First-principles data

We ran hybrid DFT (HSE06) on TlSO2F in P2_1/m and found that its calculated band gap Eg is 5.08 eV.
We ran N12 on a (100)-oriented surface of Fr4OCl2 in I4/mmm (film thickness 8.7 Å) (remark: doubtful: it includes the strain energy of another functional's geometry) and found that its specific surface energy is 0.06 J/m^2.